Simulation summary

Calculations on tetragonal TaNbWRu3 [P4mm, tetragonal] with r²SCAN yield a computed band gap Eg of 0.00 eV.

Calculations on hexagonal Zr6SiAs2 [P-62m, hexagonal] (keeping the Zr6SiSb2 lattice) with HSE06 yield a computed band gap Eg of 0.00 eV.

With PBEsol, we obtain for orthorhombic Ir2AgRu4 [Imm2, orthorhombic] (keeping the Ni2AgRu4 lattice) a computed band gap Eg of 0.00 eV.

With B3LYP, we obtain for monoclinic Mg3Sn3Se2Te4 [C2/m, monoclinic] a computed band gap Eg of 0.76 eV.

With HSE06, we obtain for Ti6Y2N [P-3m1] (at 3 GPa) a computed band gap Eg of 0.00 eV.

With r²SCAN, we obtain for orthorhombic Hf6Co4Cu5Au [Amm2, orthorhombic] a computed band gap Eg of 0.00 eV.

With PBEsol, we obtain for orthorhombic MoRu3Ni2 [Amm2, orthorhombic] ([100] axis strained by +2%, remaining dimensions unchanged) a computed band gap Eg of 0.00 eV.

With LDA, we obtain for cubic W3Pb [Pm-3n, cubic] (+1.5% isotropic strain within the (111) plane) a computed band gap Eg of 0.00 eV.